Calculated properties

GGA-PBE run on Cu₃InO₂ (space group R3̄m, #166), Cl substituting for O (Cl_O), on 1 of 8 sublattice sites finished: electronic density of states near the Fermi level (within about 0.4 eV) = 0.179 states/eV per atom
GGA-PBEsol run on SnSi4C3Ge2 (space group Cm), B substituting for C (site 1 of 3), 11.1% B finished: electronic density of states near the Fermi level (within about 0.4 eV) = 0.177 states/eV per atom
AM05 run on Pd6SiGe2 (space group P3) finished: electronic density of states near the Fermi level (within about 0.4 eV) = 0.218 states/eV per atom, excess enthalpy over a mechanical mixture of P31m Pd₂Si and P31m Pd₂Ge = 7.372 meV/atom
rev-vdW-DF2 run on L12 PbPt₃, Sb substituting for Pb (Sb_Pb), on 1 of 8 sublattice sites finished: electronic density of states near the Fermi level (within about 0.4 eV) = 0.427 states/eV per atom
r²SCAN run on Sb (space group Fm3̄m, #225) finished: electronic density of states near the Fermi level (within about 0.4 eV) = 0.704 states/eV per atom
r²SCAN run on AsGa₂N (space group P3m1, #156) finished: electronic density of states near the Fermi level (within about 0.4 eV) = 0.109 states/eV per atom
r²SCAN run on ordered W₀.₇₅Mo₀.₂₅Si₂ (space group Cmmm, #65), neutral missing W atom (V_W) (site 1 of 2), 36-atom supercell finished: electronic density of states near the Fermi level (within about 0.4 eV) = 0.106 states/eV per atom
r²SCAN+rVV10 run on α-Zr (112̄0) surface (space group P6₃/mmc, #194), film thickness 9.6 Å finished: electronic density of states near the Fermi level (within about 0.4 eV) = 1.171 states/eV per atom